First-principles data

Mo₅Si₃ (pentamolybdenum trisilicide) in I4/mcm, jump of one matrix molybdenum atom into an adjacent vacant molybdenum site, 2.86 Å hop between equivalent Mo 16k sites, jump vector (0, 0.15, -0.5) in fractional coordinates | RPBE (remark: not checked against measurements) | energy barrier 2.69 eV
AlHf in Cmcm, jump of one matrix aluminum atom into an adjacent vacant aluminum site, jump vector (1, 0.14, 0.5) in fractional coordinates, jump length 4.18 Å | r2SCAN meta-GGA (remark: not checked against measurements; another atom leaves its site on the way) | energy barrier 5.08 eV
VSi₂ (vanadium disilicide) in P6₂22, jump of one matrix vanadium atom into an adjacent vacant vanadium site, jump vector (0.5, 0, -0.33) in fractional coordinates, jump length 3.09 Å | RPBE (remark: not checked against measurements; not relaxed in its magnetic state) | energy barrier 4.53 eV
Al3Ta in I4/mmm, jump of one host Al atom into a neighboring Al vacancy, 2.86 Å jump with fractional vector 0, -0.5, 0.25, from the 2b Al site to the 4d Al site, D022 structure | DFT (PBEsol) (remark: not checked against measurements) | energy barrier 0.80 eV | energy barrier of the reverse jump 1.26 eV
Cu in Fm-3m, jump of one solute Si atom into a neighboring Cu vacancy, 2.53 Å jump with fractional vector 0, 0.5, 0.5 | r2SCAN meta-GGA (remark: not checked against measurements) | energy barrier 0.74 eV
Al₃Ni₅ in Cmmm, jump of one matrix aluminum atom into an adjacent vacant aluminum site, Al initial site 2b, final site 4j, hop length 2.78 Å, Δr = (0, -0.28, 0.5) in crystal coordinates, a < b setting | r2SCAN meta-GGA (remark: not checked against measurements) | energy barrier 1.15 eV | energy barrier of the reverse jump 1.54 eV
Al₃Li in Pm-3m, jump of one matrix lithium atom into an adjacent vacant lithium site, jump vector (1, 0, 0) in fractional coordinates, jump length 4 Å | DFT (PBEsol) (remark: not checked against measurements) | energy barrier 2.15 eV
Ta in Im-3m, jump of one solute Ti atom into a neighboring Ta vacancy, 2.86 Å jump with fractional vector 0.5, 0.5, 0.5 | DFT (PBEsol) (remark: not checked against measurements) | energy barrier 0.53 eV